bare Ru(0001) against amorphous Si3N4 having 4.3 NH2 and 4.3 NH sites per nm², initial uptake of bis(ethylcyclopentadienyl)ruthenium after the inhibitor hexafluoroacetylacetone (enol) (100 Pa; a full layer wherever it stays), at 10 Pa precursor; transition-state theory on rev-vdW-DF2//r2SCAN+rVV10 (no better than guessing on published processes) (remark: this method missed its lab check on sticking probabilities; first steps on ideal surfaces, not a film's selectivity; one patch of a glass that a learned potential made; the slab has a lower form; this approach missed its lab check on selectivity; uptake on Ru(0001) is rough); log10 of the uptake selectivity for Ru(0001) over Si3N4 (ratio of rates) at 150 °C: 32.1; log10 of the uptake selectivity for Ru(0001) over Si3N4 (ratio of rates) at 250 °C: 24.9; log10 of the uptake selectivity for Ru(0001) over Si3N4 (ratio of rates) at 350 °C: 20.2